Q: What does r²SCAN give for α-Gd?
A: The average Bader volume per Gd atom is 33.9 Å³.

Q: What does r²SCAN+U give for CsCoF4 [I4/mcm, tetragonal]?
A: The average Bader volume per Cs atom is 34.5 Å³, the average Bader volume per Co atom is 7.3 Å³ and the average Bader volume per F atom is 15.0 Å³.

Q: What does r²SCAN give for Cs(HF)(H2PO4) [Pbca, orthorhombic]?
A: The average Bader volume per Cs atom is 37.3 Å³, the average Bader volume per H atom is 1.2 Å³, the average Bader volume per P atom is 2.9 Å³, the average Bader volume per O atom is 18.3 Å³ and the average Bader volume per F atom is 19.5 Å³.

Task: estimate the r²SCAN result for Li4Pa3PuSe8 [R-3m, rhombohedral].
Answer: average Bader volume per Li atom 4.0 Å³, average Bader volume per Pa atom 22.3 Å³, average Bader volume per Pu atom 21.7 Å³ and average Bader volume per Se atom 34.0 Å³

Task: estimate the r²SCAN result for MgZr2Ir2 [P4/mbm, tetragonal].
Answer: average Bader volume per Mg atom 8.3 Å³, average Bader volume per Zr atom 13.7 Å³ and average Bader volume per Ir atom 29.6 Å³

Q: What does r²SCAN+rVV10 give for Sr3Ag4Sb4 [Immm, orthorhombic]?
A: The average Bader volume per Sr atom is 19.8 Å³, the average Bader volume per Ag atom is 22.3 Å³ and the average Bader volume per Sb atom is 34.2 Å³.

Task: estimate the r²SCAN result for Co4RuGa5 [P4/mmm].
Answer: average Bader volume per Co atom 12.1 Å³, average Bader volume per Ru atom 15.7 Å³ and average Bader volume per Ga atom 11.4 Å³

Q: What does r²SCAN+rVV10 give for C18H30N8NiO10 [P-1, triclinic]?
A: The average Bader volume per Ni atom is 8.9 Å³, the average Bader volume per C atom is 8.6 Å³, the average Bader volume per O atom is 16.4 Å³, the average Bader volume per N atom is 14.2 Å³ and the average Bader volume per H atom is 4.1 Å³.

Task: estimate the r²SCAN+U result for SrBiMnFeO6 [R3, rhombohedral].
Answer: average Bader volume per Sr atom 15.1 Å³, average Bader volume per Bi atom 17.0 Å³, average Bader volume per Mn atom 6.7 Å³, average Bader volume per Fe atom 7.3 Å³ and average Bader volume per O atom 11.8 Å³

Q: What does r²SCAN give for ScRh2Si [I4/mmm, tetragonal]?
A: The average Bader volume per Sc atom is 9.0 Å³, the average Bader volume per Rh atom is 17.4 Å³ and the average Bader volume per Si atom is 13.5 Å³.

Q: What does r²SCAN give for HfTiP2 [P-6m2, hexagonal]?
A: The average Bader volume per Hf atom is 13.0 Å³, the average Bader volume per Ti atom is 9.8 Å³ and the average Bader volume per P atom is 22.1 Å³.

Q: What does r²SCAN give for MnFeAl4 [P4/mmm, tetragonal]?
A: The average Bader volume per Mn atom is 17.3 Å³, the average Bader volume per Fe atom is 20.9 Å³ and the average Bader volume per Al atom is 10.4 Å³.

Task: estimate the r²SCAN+U result for CsMn2O4 [Pmmn, orthorhombic].
Answer: average Bader volume per Cs atom 35.1 Å³, average Bader volume per Mn atom 7.6 Å³ and average Bader volume per O atom 13.7 Å³

Task: estimate the r²SCAN result for MoRhPd2 [P4mm, tetragonal].
Answer: average Bader volume per Mo atom 13.1 Å³, average Bader volume per Rh atom 14.9 Å³ and average Bader volume per Pd atom 15.5 Å³

Q: What does r²SCAN give for SnAs2Se4 [Cmcm, orthorhombic]?
A: The average Bader volume per Sn atom is 25.6 Å³, the average Bader volume per As atom is 17.8 Å³ and the average Bader volume per Se atom is 28.0 Å³.

Task: estimate the r²SCAN result for Ti4Pd5Zn [P4/mmm].
Answer: average Bader volume per Ti atom 10.7 Å³, average Bader volume per Pd atom 19.4 Å³ and average Bader volume per Zn atom 11.5 Å³

Q: What does r²SCAN+U+rVV10 give for Na5CrCl8 [Cmmm]?
A: The average Bader volume per Na atom is 9.0 Å³, the average Bader volume per Cr atom is 9.2 Å³ and the average Bader volume per Cl atom is 33.5 Å³.

Q: What does r²SCAN+U give for Cs2WF6 [P-3m1, trigonal]?
A: The average Bader volume per Cs atom is 33.3 Å³, the average Bader volume per W atom is 11.0 Å³ and the average Bader volume per F atom is 15.8 Å³.

Task: estimate the r²SCAN+rVV10 result for RbUTaS6 [P312, trigonal].
Answer: average Bader volume per Rb atom 29.4 Å³, average Bader volume per U atom 17.3 Å³, average Bader volume per Ta atom 11.9 Å³ and average Bader volume per S atom 32.7 Å³

Q: What does r²SCAN give for Ba6Pd2PtAg [R3]?
A: The average Bader volume per Ba atom is 38.1 Å³, the average Bader volume per Pd atom is 45.6 Å³, the average Bader volume per Pt atom is 45.2 Å³ and the average Bader volume per Ag atom is 49.5 Å³.

Task: estimate the r²SCAN result for Sr2Pt3O8 [C2/m, monoclinic].
Answer: average Bader volume per Sr atom 17.9 Å³, average Bader volume per Pt atom 13.4 Å³ and average Bader volume per O atom 13.5 Å³

Q: What does r²SCAN give for AlSiP [R3m, rhombohedral]?
A: The average Bader volume per Al atom is 6.6 Å³, the average Bader volume per Si atom is 21.4 Å³ and the average Bader volume per P atom is 33.5 Å³.

Task: estimate the r²SCAN+rVV10 result for C16H13ClO2 [P21, monoclinic].
Answer: average Bader volume per C atom 10.2 Å³, average Bader volume per H atom 6.2 Å³, average Bader volume per O atom 16.1 Å³ and average Bader volume per Cl atom 30.8 Å³

Task: estimate the r²SCAN result for Sr2MgGe2O7 [P-421m].
Answer: average Bader volume per Sr atom 17.5 Å³, average Bader volume per Mg atom 5.0 Å³, average Bader volume per Ge atom 8.3 Å³ and average Bader volume per O atom 17.3 Å³

Task: estimate the r²SCAN result for Y3Rh4In [P4/mmm, tetragonal].
Answer: average Bader volume per Y atom 14.0 Å³, average Bader volume per Rh atom 22.8 Å³ and average Bader volume per In atom 18.0 Å³

Q: What does r²SCAN give for LaMg3Rh8 [R3m, rhombohedral]?
A: The average Bader volume per Mg atom is 6.2 Å³, the average Bader volume per La atom is 19.4 Å³ and the average Bader volume per Rh atom is 20.4 Å³.

Task: estimate the r²SCAN result for BaGa2(P2O7)2 [P-1, triclinic].
Answer: average Bader volume per Ba atom 24.8 Å³, average Bader volume per Ga atom 6.7 Å³, average Bader volume per P atom 2.8 Å³ and average Bader volume per O atom 15.0 Å³

Task: estimate the r²SCAN result for Ba3AlGe3 [Imm2].
Answer: average Bader volume per Ba atom 30.9 Å³, average Bader volume per Al atom 17.4 Å³ and average Bader volume per Ge atom 35.9 Å³

Task: estimate the r²SCAN result for LaPt2Ga [Pnma, orthorhombic].
Answer: average Bader volume per La atom 20.7 Å³, average Bader volume per Pt atom 24.6 Å³ and average Bader volume per Ga atom 13.4 Å³

Task: estimate the r²SCAN+rVV10 result for C11H7O3Re [P-1, triclinic].
Answer: average Bader volume per Re atom 16.1 Å³, average Bader volume per H atom 6.1 Å³, average Bader volume per C atom 10.7 Å³ and average Bader volume per O atom 19.3 Å³

Task: estimate the r²SCAN result for Y4Cu5Zn3 [Pm, monoclinic].
Answer: average Bader volume per Y atom 16.1 Å³, average Bader volume per Cu atom 19.5 Å³ and average Bader volume per Zn atom 19.2 Å³

Task: estimate the r²SCAN result for Nb2Ir2SnGe [Pm, monoclinic].
Answer: average Bader volume per Nb atom 14.6 Å³, average Bader volume per Ir atom 23.6 Å³, average Bader volume per Sn atom 19.7 Å³ and average Bader volume per Ge atom 17.3 Å³